Computed values

Q: What does BEEF-vdW give for TaV₅Rh₂ [P-4m2, No. 115] ((001)-plane biaxial strain: -2%) (remark: doubtful: the average over energy may be far from the value at the Fermi level itself, and can even change the other way)?
A: The density of states within about 0.2 eV of the Fermi energy is 0.878 states/eV per atom.

Task: estimate the HSE06 result for Ag4Sn [R-3m].
Answer: density of states within about 0.2 eV of the Fermi energy 0.273 states/eV per atom

Task: estimate the TM result for C11b Cr₂Al [I4/mmm, No. 139] (+1% [001] uniaxial strain).
Answer: density of states within about 0.2 eV of the Fermi energy 0.829 states/eV per atom, average band velocity magnitude at EF 2.844 10⁵ m/s, strain energy per atom 0.884 meV per atom and uniaxial stress (tension positive) 2.380 GPa

Task: estimate the PBEsol result for LuCuZnAs₂ [P3m1, No. 156].
Answer: density of states within about 0.2 eV of the Fermi energy 0.077 states/eV per atom

Q: What does SCAN give for AgCu₇ [P-6m2, No. 187] (at p = 6 GPa)?
A: The density of states within about 0.2 eV of the Fermi energy is 0.300 states/eV per atom.

Task: estimate the r2SCAN result for TiCo [Pm-3m, No. 221] (-3.6% axial strain along [111] at fixed cross-section).
Answer: density of states within about 0.2 eV of the Fermi energy 0.600 states/eV per atom, average band velocity magnitude at EF 4.396 10⁵ m/s and spin polarisation near the Fermi level 68.89 %

Task: estimate the LDA result for Ag₃Sn [P6₃/mmc, No. 194] (+1.6% biaxial strain in (10-10), no Poisson relaxation) (remark: doubtful).
Answer: density of states within about 0.2 eV of the Fermi energy 0.280 states/eV per atom

Task: estimate the BEEF-vdW result for Au3Sb2 [Ibam].
Answer: density of states within about 0.2 eV of the Fermi energy 0.421 states/eV per atom

Task: estimate the BLYP result for Sr₂CoAsO₆ [I4/m, No. 87] (remark: not the ground state).
Answer: density of states within about 0.2 eV of the Fermi energy 0.549 states/eV per atom, spin polarisation near the Fermi level -76.60 % and highest spin moment of any atom 2.734 μB

Task: estimate the MS-B86bl result for zirconium dialuminide [P6₂22, No. 180].
Answer: density of states within about 0.2 eV of the Fermi energy 1.180 states/eV per atom

Task: estimate the PBEsol+U result for ScB2C [Pmma].
Answer: density of states within about 0.2 eV of the Fermi energy 0.259 states/eV per atom

Task: estimate the r2SCAN result for UCr2 [Fd-3m].
Answer: density of states within about 0.2 eV of the Fermi energy 1.474 states/eV per atom